Formula & Case & Method & Solute-to-nearest-Ru distance for the S solute [angstrom] & Bader charge of solute S [e] & Voronoi volume of the S solute [Å^3] \\
\hline
S at the (10-13)[1-210] symmetric tilt grain boundary in hcp Ru & most stable site, one solute atom per 0.67 nm² & DFT-r2SCAN & 2.35 & -0.59 & 14.0 \\